First-principles data

Au1 Bi4 Pd2 (R-3m), under 2 GPa pressure by r2SCAN → lattice parameter along the a axis 4.571 Å, lattice constant c 28.52 Å, volumetric mass density 12.03 g/cm³, mean nearest-neighbour distance 2.835 Å, min. Pd–1NN distance 2.770 Å, longest Pd–neighbour distance in the first coordination sphere 3.009 Å
Mg4HgPbSe4Te2 (Cm), -3% biaxial strain in the (010) plane by HSE06 → lattice parameter along the a axis 7.389 Å, b 14.29 Å, lattice constant c 6.811 Å, volumetric mass density 4.971 g/cm³, mean nearest-neighbour distance 2.631 Å, min. Te–1NN distance 2.780 Å
Al6 Cu1 (I4/mmm), (001) in-plane biaxial strain of -0.75% by r2SCAN → lattice parameter along the a axis 2.790 Å, lattice constant c 27.01 Å, volumetric mass density 3.560 g/cm³, mean nearest-neighbour distance 2.703 Å, min. Cu–1NN distance 2.587 Å, longest Cu–neighbour distance in the first coordination sphere 2.790 Å
Ge1 In1 Pt5 (P4/mmm), (001) in-plane biaxial strain of +1.5% by r2SCAN → lattice parameter along the a axis 4.051 Å, lattice constant c 7.058 Å, volumetric mass density 16.67 g/cm³, mean nearest-neighbour distance 2.621 Å, min. In–1NN distance 2.861 Å, longest In–neighbour distance in the first coordination sphere 2.865 Å